## Al4Au3PtCa2 (P-4m2, No. 115)
r²SCAN results
mean Bader charge on calcium atoms: 1.45 e
mean Bader charge on platinum atoms: -2.09 e
mean Bader charge on gold atoms: -2.53 e
mean Bader charge on aluminum atoms: 1.70 e